Computed values

Calculations on BaSrCdF6 (Imm2) with r²SCAN yield a low-frequency dielectric constant of 9.